First-principles data

According to r2SCAN meta-GGA, YRhSi [No. 62] has a superconducting transition temperature for μ* = 0.10 of 0.63 K and a superconducting transition temperature for μ* = 0.16 of 0.00 K. At the r2SCAN meta-GGA level, α-AgCuPO$_4$ shows an rms vibrational amplitude of P in the a direction at 298 K of 0.082 Å, a u$_{rms}$(P) along b at 298 K of 0.070 Å, a 298 K rms displacement ⟨u_c²⟩^(1/2) of phosphorus atoms of 0.080 Å, an rms vibrational amplitude of O in the a direction at 298 K of 0.110 Å, a u$_{rms}$(O) along b at 298 K of 0.102 Å and a 298 K rms displacement ⟨u_c²⟩^(1/2) of oxygen atoms of 0.104 Å. At the r²SCAN+rVV10 level, NiAs-type MnTe (temperature: 300 K) shows a lattice component of thermal conductivity (κ$_l$) of 2.2 W/(m K), a κ$_{lat}$ without phonon-isotope scattering of 2.2 W/(m K), a κ$_L$ at 100 nm grain size of 1.8 W/(m K), a lattice thermal diffusivity α$_L$ of 1.3 mm²/s, an isochoric heat capacity Cv of 1.68 MJ/(m³ K) and a specific-heat-weighted anharmonic phonon linewidth in percent of frequency of 4.1. In experiments on it, the thermal conductivity is 0.013 W/(cm K) (298 K, stoichiometric). At the r2SCAN meta-GGA level, the Mo 3d level in A15 Mo$_3$Ge (reference: molybdenum, in space group 229) shows an E$_B$ referred to the Fermi level of 227.75 eV, a binding energy shift ΔE$_B$ of -0.15 eV, a core-level shift in the initial-state approximation of -0.02 eV and a relaxation contribution to the binding energy shift of -0.13 eV.